Formula, Space group, Case, Functional, Remark, Result
intermetallic HfV2In4, I4/mmm, -, rSCAN, -, calculated band gap 0.00 eV
ZrHfNbN3 (zirconium hafnium niobium nitride), P3m1, -1.5% biaxial strain in the (0001) plane, r²SCAN+SOC, -, volume 11.3 Å³/atom
intermetallic Ti2RhPtGa2, P-6m2, +1.6% biaxial strain in the (0001) plane, BLYP, -, "density of states within about 0.2 eV of the Fermi level 0.590 states/eV per atom; energy relative to the unstrained cell 6.333 meV/atom; mean in-plane stress, positive in tension 3.975 GPa"
Y6AlGaN2 (yttrium aluminum gallium nitride), Fm-3m, +4.5% shear strain between [110] and [001], HSE06, -, density of states within about 0.2 eV of the Fermi level 0.343 states/eV per atom; energy relative to the unstrained cell 9.552 meV/atom; shear stress 3.170 GPa
intermetallic Nb2Pt3, I4/mmm, -, PET-OMat-S (machine-learned potential), -, volume 16.9 Å³/atom
molybdenum mononitride, P63/mmc, "+2.4% biaxial strain in the (11-20) plane, other dimensions held", r2SCAN, without LO-TO splitting, highest zone-center phonon frequency 541 cm-1
CsBeP (cesium beryllium phosphide), P-6m2, -, PBEsol, without LO-TO splitting, highest zone-center phonon frequency 587 cm-1
Y2SnS, R-3m, on the lattice of Y2GeS, PBEsol, -, lowest optical phonon at the zone centre (negative if imaginary) 146.8 cm⁻¹